First-principles data

crystal; case; method; substitution energy [eV]
orthorhombic zinc silicon nitride; Co_Zn, 1-in-8 replacement; HSE06; 0.02